DFT-r2SCAN run on (V_As + O) near the interface of cation-terminated In₀.₅Ga₀.₅As(001) with overlying Al₂O₃, 2.0 Å inside In₀.₅Ga₀.₅As from interface 1, the cation-terminated top In₀.₅Ga₀.₅As (001) surface capped by Al₂O₃ (remark: one site in one model; one charge is only metastable; includes a wider rearrangement of the stack; the same calculation in HSE06 missed its lab check) finished: (+1/0) charge transition level above the VBM of In₀.₅Ga₀.₅As = 0.81 eV, (+1/-1) charge transition level above the VBM of In₀.₅Ga₀.₅As = 0.59 eV, (0/-1) charge transition level above the VBM of In₀.₅Ga₀.₅As = 0.38 eV